Crystal  Symmetry  System  Theory  Result
trigonal Zn4S3Se  P3m1  +2% biaxial strain parallel to (0001)  DFT-PBE  average electron effective mass 0.14 m_e
tetragonal AgScF4  P4/mmm  -  GW (G0W0 from LDA)  computed lowest direct bandgap 5.324 eV